Pt3Ta [Pmmn], setting with a shortest and b longest
functional: r2SCAN + Boltzmann transport with electron-phonon scattering
remark: this method missed its lab check on Hall coefficients for a constant mean free path; so anisotropic that a polycrystal's value can lie far from the mean
normal Hall coefficient at 295 K (low field along a, negative for n-type conduction): 13.1 ×10⁻¹⁰ m³/C
ordinary R_H (B ∥ b, B → 0, 295 K): 7.00 ×10⁻¹⁰ m³/C
low-field ordinary Hall coefficient R_H at 295 K for B ∥ c: 4.70 ×10⁻¹⁰ m³/C
directional mean of the ordinary Hall coefficient for ω_cτ ≪ 1 at 295 K (R_H < 0 for electrons): 8.28 ×10⁻¹⁰ m³/C
phonon-limited μ_H at 295 K (from directional averages): 25 cm²/(V s)

ZrPtAl [P-62c], r2SCAN structure
functional: PBEsol + Boltzmann transport with a constant relaxation time
remark: the same calculation in r2SCAN missed its lab check on Hall coefficients for a constant mean free path; so anisotropic that a polycrystal's value can lie far from the mean
normal Hall coefficient at 295 K (low field along a, negative for n-type conduction): 0.055 ×10⁻¹⁰ m³/C
low-field ordinary Hall coefficient R_H at 295 K for B ∥ c: 11.5 ×10⁻¹⁰ m³/C
directional mean of the ordinary Hall coefficient for ω_cτ ≪ 1 at 295 K (R_H < 0 for electrons): 3.88 ×10⁻¹⁰ m³/C

antiperovskite CInSc3 [Pm-3m], relaxed using the r2SCAN functional
functional: PBEsol + Boltzmann transport with a constant relaxation time
remark: the same calculation in r2SCAN missed its lab check on Hall coefficients for a constant mean free path; its Fermi surface is small, so slight doping could change this greatly
ordinary Hall coefficient for ω_cτ ≪ 1 at 295 K (R_H < 0 for electrons): -236 ×10⁻¹⁰ m³/C

B20 RhSi [P2_13], relaxed using the r2SCAN functional
functional: PBEsol + Boltzmann transport with a constant relaxation time
remark: the same calculation in r2SCAN missed its lab check on Hall coefficients for a constant mean free path; the mean Hall coefficient's sign depends on the scattering that is assumed
ordinary Hall coefficient for ω_cτ ≪ 1 at 295 K (R_H < 0 for electrons): -41.3 ×10⁻¹⁰ m³/C

BCuIr [Fdd2], relaxed using the r2SCAN functional, c the shortest axis and b the longest
functional: r2SCAN + Boltzmann transport with a constant relaxation time
remark: this method missed its lab check on Hall coefficients for a constant mean free path
normal Hall coefficient at 295 K (low field along a, negative for n-type conduction): 2.66 ×10⁻¹⁰ m³/C
ordinary R_H (B ∥ b, B → 0, 295 K): -3.79 ×10⁻¹⁰ m³/C
low-field ordinary Hall coefficient R_H at 295 K for B ∥ c: 3.88 ×10⁻¹⁰ m³/C
directional mean of the ordinary Hall coefficient for ω_cτ ≪ 1 at 295 K (R_H < 0 for electrons): 0.919 ×10⁻¹⁰ m³/C

LaNiSn2 [Cmcm], at the r2SCAN equilibrium geometry, lattice constants ordered a < c < b
functional: LAK + Boltzmann transport with a constant mean free path
remark: the same calculation in r2SCAN missed its lab check
normal Hall coefficient at 295 K (low field along a, negative for n-type conduction): 7.01 ×10⁻¹⁰ m³/C
ordinary R_H (B ∥ b, B → 0, 295 K): 2.15 ×10⁻¹⁰ m³/C
low-field ordinary Hall coefficient R_H at 295 K for B ∥ c: 0.213 ×10⁻¹⁰ m³/C
directional mean of the ordinary Hall coefficient for ω_cτ ≪ 1 at 295 K (R_H < 0 for electrons): 3.12 ×10⁻¹⁰ m³/C

La5Cu4P4O4Cl2 [I4/mmm], r2SCAN structure
functional: HSE06 + Boltzmann transport with a constant relaxation time
remark: the same calculation in r2SCAN missed its lab check on Hall coefficients for a constant mean free path; a component's sign depends on the scattering that is assumed; may not be converged; so anisotropic that a polycrystal's value can lie far from the mean; numerically unsure, as it hardly conducts in one direction
normal Hall coefficient at 295 K (low field along a, negative for n-type conduction): 36.5 ×10⁻¹⁰ m³/C
low-field ordinary Hall coefficient R_H at 295 K for B ∥ c: -3.00 ×10⁻¹⁰ m³/C
directional mean of the ordinary Hall coefficient for ω_cτ ≪ 1 at 295 K (R_H < 0 for electrons): 23.3 ×10⁻¹⁰ m³/C

Au4In6K [P-6m2], relaxed using the r2SCAN functional
functional: r2SCAN + spin-orbit coupling + Boltzmann transport with a constant relaxation time
remark: the same calculation in r2SCAN missed its lab check on Hall coefficients for a constant mean free path
normal Hall coefficient at 295 K (low field along a, negative for n-type conduction): 1.62 ×10⁻¹⁰ m³/C
low-field ordinary Hall coefficient R_H at 295 K for B ∥ c: 7.37 ×10⁻¹⁰ m³/C
directional mean of the ordinary Hall coefficient for ω_cτ ≪ 1 at 295 K (R_H < 0 for electrons): 3.53 ×10⁻¹⁰ m³/C

Ba2MgIr4Ge4 [Cmcm], r2SCAN structure, axes b < a < c
functional: r2SCAN + Boltzmann transport with a constant relaxation time
remark: this method missed its lab check on Hall coefficients for a constant mean free path; a component's sign depends on the scattering that is assumed; so anisotropic that a polycrystal's value can lie far from the mean
normal Hall coefficient at 295 K (low field along a, negative for n-type conduction): 3.36 ×10⁻¹⁰ m³/C
ordinary R_H (B ∥ b, B → 0, 295 K): -3.49 ×10⁻¹⁰ m³/C
low-field ordinary Hall coefficient R_H at 295 K for B ∥ c: 10.6 ×10⁻¹⁰ m³/C
directional mean of the ordinary Hall coefficient for ω_cτ ≪ 1 at 295 K (R_H < 0 for electrons): 3.48 ×10⁻¹⁰ m³/C

MAX-phase CGaNb2
functional: r2SCAN + Boltzmann transport with electron-phonon scattering
remark: this method missed its lab check on Hall coefficients for a constant mean free path; so anisotropic that a polycrystal's value can lie far from the mean
normal Hall coefficient at 295 K (low field along a, negative for n-type conduction): -3.49 ×10⁻¹⁰ m³/C
low-field ordinary Hall coefficient R_H at 295 K for B ∥ c: 0.069 ×10⁻¹⁰ m³/C
directional mean of the ordinary Hall coefficient for ω_cτ ≪ 1 at 295 K (R_H < 0 for electrons): -2.30 ×10⁻¹⁰ m³/C
phonon-limited μ_H at 295 K (from directional averages): 9.7 cm²/(V s)

SrPb [Cmcm], axes c < a < b
functional: RPBE + Boltzmann transport with electron-phonon scattering
remark: the same calculation in r2SCAN missed its lab check on Hall coefficients for a constant mean free path; so anisotropic that a polycrystal's value can lie far from the mean
normal Hall coefficient at 295 K (low field along a, negative for n-type conduction): -18.8 ×10⁻¹⁰ m³/C
ordinary R_H (B ∥ b, B → 0, 295 K): 12.2 ×10⁻¹⁰ m³/C
low-field ordinary Hall coefficient R_H at 295 K for B ∥ c: 0.087 ×10⁻¹⁰ m³/C
directional mean of the ordinary Hall coefficient for ω_cτ ≪ 1 at 295 K (R_H < 0 for electrons): -2.18 ×10⁻¹⁰ m³/C
phonon-limited μ_H at 295 K (from directional averages): 5.4 cm²/(V s)

CrB-type BNb [Cmcm], c < a < b setting
functional: RPBE + Boltzmann transport with electron-phonon scattering
remark: the same calculation in r2SCAN missed its lab check on Hall coefficients for a constant mean free path
normal Hall coefficient at 295 K (low field along a, negative for n-type conduction): -4.83 ×10⁻¹⁰ m³/C
ordinary R_H (B ∥ b, B → 0, 295 K): -2.92 ×10⁻¹⁰ m³/C
low-field ordinary Hall coefficient R_H at 295 K for B ∥ c: -7.52 ×10⁻¹⁰ m³/C
directional mean of the ordinary Hall coefficient for ω_cτ ≪ 1 at 295 K (R_H < 0 for electrons): -5.09 ×10⁻¹⁰ m³/C
phonon-limited μ_H at 295 K (from directional averages): 51 cm²/(V s)

Ge4Na3Pt4 [I-43m], relaxed using the r2SCAN functional
functional: r2SCAN + spin-orbit coupling + Boltzmann transport with a constant relaxation time
remark: the same calculation in r2SCAN missed its lab check on Hall coefficients for a constant mean free path
ordinary Hall coefficient for ω_cτ ≪ 1 at 295 K (R_H < 0 for electrons): 0.242 ×10⁻¹⁰ m³/C

BaOs4Sb12 skutterudite, relaxed using the r2SCAN functional
functional: r2SCAN + spin-orbit coupling + Boltzmann transport with a constant mean free path
remark: the same calculation in r2SCAN missed its lab check
ordinary Hall coefficient for ω_cτ ≪ 1 at 295 K (R_H < 0 for electrons): 3.16 ×10⁻¹⁰ m³/C

Sr5Al9 [R-3m], r2SCAN structure
functional: LAK + Boltzmann transport with a constant relaxation time
remark: the same calculation in r2SCAN missed its lab check on Hall coefficients for a constant mean free path; so anisotropic that a polycrystal's value can lie far from the mean
normal Hall coefficient at 295 K (low field along a, negative for n-type conduction): 6.36 ×10⁻¹⁰ m³/C
low-field ordinary Hall coefficient R_H at 295 K for B ∥ c: 5.22 ×10⁻¹⁰ m³/C
directional mean of the ordinary Hall coefficient for ω_cτ ≪ 1 at 295 K (R_H < 0 for electrons): 5.98 ×10⁻¹⁰ m³/C

S7Y5 [C2/m], r2SCAN-relaxed structure, b < c < a
functional: PBEsol + Boltzmann transport with a constant mean free path
remark: the same calculation in r2SCAN missed its lab check; a component's sign depends on the scattering that is assumed; so anisotropic that a polycrystal's value can lie far from the mean
directional mean of the ordinary Hall coefficient for ω_cτ ≪ 1 at 295 K (R_H < 0 for electrons): -3.98 ×10⁻¹⁰ m³/C

Lu2NiSn6 [Cmmm], r2SCAN structure, axes a < c < b
functional: LAK + Boltzmann transport with a constant relaxation time
remark: the same calculation in r2SCAN missed its lab check on Hall coefficients for a constant mean free path; a component's sign depends on the scattering that is assumed; so anisotropic that a polycrystal's value can lie far from the mean
normal Hall coefficient at 295 K (low field along a, negative for n-type conduction): 2.03 ×10⁻¹⁰ m³/C
ordinary R_H (B ∥ b, B → 0, 295 K): -0.144 ×10⁻¹⁰ m³/C
low-field ordinary Hall coefficient R_H at 295 K for B ∥ c: -0.098 ×10⁻¹⁰ m³/C
directional mean of the ordinary Hall coefficient for ω_cτ ≪ 1 at 295 K (R_H < 0 for electrons): 0.596 ×10⁻¹⁰ m³/C

Rh3Sc [Pm-3m], relaxed using the r2SCAN functional
functional: LAK + Boltzmann transport with a constant mean free path
remark: the same calculation in r2SCAN missed its lab check; the mean Hall coefficient's sign depends on the scattering that is assumed
ordinary Hall coefficient for ω_cτ ≪ 1 at 295 K (R_H < 0 for electrons): -0.217 ×10⁻¹⁰ m³/C

body-centered cubic Na
functional: r2SCAN + Boltzmann transport with electron-phonon scattering
remark: this method missed its lab check on Hall coefficients for a constant mean free path
ordinary Hall coefficient for ω_cτ ≪ 1 at 295 K (R_H < 0 for electrons): -2.34 ×10⁻¹⁰ m³/C
μ_Hall (T = 295 K, e-ph scattering only): 79 cm²/(V s)

tetragonal BW, relaxed using the r2SCAN functional
functional: r2SCAN + Boltzmann transport with a constant mean free path
remark: this method missed its lab check
normal Hall coefficient at 295 K (low field along a, negative for n-type conduction): -1.16 ×10⁻¹⁰ m³/C
low-field ordinary Hall coefficient R_H at 295 K for B ∥ c: -0.798 ×10⁻¹⁰ m³/C
directional mean of the ordinary Hall coefficient for ω_cτ ≪ 1 at 295 K (R_H < 0 for electrons): -1.04 ×10⁻¹⁰ m³/C

BaAl2Ge2 [Pnma], r2SCAN structure, axes b < a < c
functional: HSE06 + Boltzmann transport with a constant mean free path
remark: the same calculation in r2SCAN missed its lab check; its Fermi surface is small, so slight doping could change this greatly; the mean Hall coefficient's sign depends on the scattering that is assumed; so anisotropic that a polycrystal's value can lie far from the mean
normal Hall coefficient at 295 K (low field along a, negative for n-type conduction): 291 ×10⁻¹⁰ m³/C
ordinary R_H (B ∥ b, B → 0, 295 K): 67.5 ×10⁻¹⁰ m³/C
low-field ordinary Hall coefficient R_H at 295 K for B ∥ c: -187 ×10⁻¹⁰ m³/C
directional mean of the ordinary Hall coefficient for ω_cτ ≪ 1 at 295 K (R_H < 0 for electrons): 57.0 ×10⁻¹⁰ m³/C

Se3Ta [P2_1/m], r²SCAN meta-GGA geometry, axes labelled c, a, b from longest to shortest
functional: r2SCAN + spin-orbit coupling + Boltzmann transport with a constant mean free path
remark: the same calculation in r2SCAN missed its lab check; without dispersion, so weakly bound layers or chains may lie too far apart; its Fermi surface is small, so slight doping could change this greatly; the mean Hall coefficient's sign depends on the scattering that is assumed; so anisotropic that a polycrystal's value can lie far from the mean
directional mean of the ordinary Hall coefficient for ω_cτ ≪ 1 at 295 K (R_H < 0 for electrons): 46.0 ×10⁻¹⁰ m³/C

CaPb [P4/mmm], relaxed using the r2SCAN functional
functional: LAK + Boltzmann transport with a constant relaxation time
remark: the same calculation in r2SCAN missed its lab check on Hall coefficients for a constant mean free path; the lattice has imaginary phonons at 295 K in one or more functionals; the mean Hall coefficient's sign depends on the scattering that is assumed; so anisotropic that a polycrystal's value can lie far from the mean
normal Hall coefficient at 295 K (low field along a, negative for n-type conduction): 0.184 ×10⁻¹⁰ m³/C
low-field ordinary Hall coefficient R_H at 295 K for B ∥ c: -0.577 ×10⁻¹⁰ m³/C
directional mean of the ordinary Hall coefficient for ω_cτ ≪ 1 at 295 K (R_H < 0 for electrons): -0.070 ×10⁻¹⁰ m³/C

CaSnZn [P6_3mc], relaxed using the r2SCAN functional
functional: r2SCAN + spin-orbit coupling + Boltzmann transport with a constant relaxation time
remark: the same calculation in r2SCAN missed its lab check on Hall coefficients for a constant mean free path; the mean Hall coefficient's sign depends on the scattering that is assumed
normal Hall coefficient at 295 K (low field along a, negative for n-type conduction): 50.1 ×10⁻¹⁰ m³/C
low-field ordinary Hall coefficient R_H at 295 K for B ∥ c: 25.0 ×10⁻¹⁰ m³/C
directional mean of the ordinary Hall coefficient for ω_cτ ≪ 1 at 295 K (R_H < 0 for electrons): 41.7 ×10⁻¹⁰ m³/C

GePtSr [P2_13], relaxed using the r2SCAN functional
functional: HSE06 + Boltzmann transport with a constant mean free path
remark: the same calculation in r2SCAN missed its lab check
ordinary Hall coefficient for ω_cτ ≪ 1 at 295 K (R_H < 0 for electrons): 11.5 ×10⁻¹⁰ m³/C

LuPd2Si [Pnma], r2SCAN structure, axes c < b < a
functional: r2SCAN + spin-orbit coupling + Boltzmann transport with a constant mean free path
remark: the same calculation in r2SCAN missed its lab check; so anisotropic that a polycrystal's value can lie far from the mean
normal Hall coefficient at 295 K (low field along a, negative for n-type conduction): -2.70 ×10⁻¹⁰ m³/C
ordinary R_H (B ∥ b, B → 0, 295 K): -4.32 ×10⁻¹⁰ m³/C
low-field ordinary Hall coefficient R_H at 295 K for B ∥ c: -7.29 ×10⁻¹⁰ m³/C
directional mean of the ordinary Hall coefficient for ω_cτ ≪ 1 at 295 K (R_H < 0 for electrons): -4.77 ×10⁻¹⁰ m³/C

Ca5Au3 [I4/mcm], r2SCAN structure
functional: HSE06 + Boltzmann transport with a constant relaxation time
remark: the same calculation in r2SCAN missed its lab check on Hall coefficients for a constant mean free path; a component's sign depends on the scattering that is assumed
normal Hall coefficient at 295 K (low field along a, negative for n-type conduction): -11.5 ×10⁻¹⁰ m³/C
low-field ordinary Hall coefficient R_H at 295 K for B ∥ c: -3.07 ×10⁻¹⁰ m³/C
directional mean of the ordinary Hall coefficient for ω_cτ ≪ 1 at 295 K (R_H < 0 for electrons): -8.70 ×10⁻¹⁰ m³/C

BaZn2Si2 [I4/mmm], r2SCAN structure
functional: LAK + Boltzmann transport with a constant mean free path
remark: the same calculation in r2SCAN missed its lab check; a component's sign depends on the scattering that is assumed
normal Hall coefficient at 295 K (low field along a, negative for n-type conduction): 7.72 ×10⁻¹⁰ m³/C
low-field ordinary Hall coefficient R_H at 295 K for B ∥ c: 2.46 ×10⁻¹⁰ m³/C
directional mean of the ordinary Hall coefficient for ω_cτ ≪ 1 at 295 K (R_H < 0 for electrons): 5.97 ×10⁻¹⁰ m³/C

cubic Al3Zr, relaxed using the r2SCAN functional
functional: LAK + Boltzmann transport with a constant mean free path
remark: the same calculation in r2SCAN missed its lab check
ordinary Hall coefficient for ω_cτ ≪ 1 at 295 K (R_H < 0 for electrons): -2.46 ×10⁻¹⁰ m³/C

C15 Laves phase BaPd2 [Fd-3m], r2SCAN structure
functional: HSE06 + Boltzmann transport with a constant relaxation time
remark: the same calculation in r2SCAN missed its lab check on Hall coefficients for a constant mean free path; the mean Hall coefficient's sign depends on the scattering that is assumed
ordinary Hall coefficient for ω_cτ ≪ 1 at 295 K (R_H < 0 for electrons): 13.8 ×10⁻¹⁰ m³/C

TaRhGe [Pnma], r2SCAN structure, axes b < a < c
functional: PBEsol + Boltzmann transport with a constant relaxation time
remark: the same calculation in r2SCAN missed its lab check on Hall coefficients for a constant mean free path; the mean Hall coefficient's sign depends on the scattering that is assumed
normal Hall coefficient at 295 K (low field along a, negative for n-type conduction): -6.53 ×10⁻¹⁰ m³/C
ordinary R_H (B ∥ b, B → 0, 295 K): 0.075 ×10⁻¹⁰ m³/C
low-field ordinary Hall coefficient R_H at 295 K for B ∥ c: -32.1 ×10⁻¹⁰ m³/C
directional mean of the ordinary Hall coefficient for ω_cτ ≪ 1 at 295 K (R_H < 0 for electrons): -12.9 ×10⁻¹⁰ m³/C

Hg7Rb2 [P-3m1], relaxed using the r2SCAN functional
functional: PBEsol + Boltzmann transport with a constant mean free path
remark: the same calculation in r2SCAN missed its lab check
normal Hall coefficient at 295 K (low field along a, negative for n-type conduction): -3.54 ×10⁻¹⁰ m³/C
low-field ordinary Hall coefficient R_H at 295 K for B ∥ c: 2.91 ×10⁻¹⁰ m³/C
directional mean of the ordinary Hall coefficient for ω_cτ ≪ 1 at 295 K (R_H < 0 for electrons): -1.39 ×10⁻¹⁰ m³/C